First-principles data

compound & symmetry & case & method & combined contribution of all germanium atoms to the net spin magnetisation [electrons] & combined contribution of all mercury atoms to the net spin magnetisation [electrons] & combined contribution of all oxygen atoms to the net spin magnetisation [electrons] \\
\hline
rutile GeO2 & P42/mnm & Hg on Ge's site, charge +1, spin 1/2, about D2h symmetry & hybrid DFT (HSE06) & 0.00 & 0.23 & 0.76 \\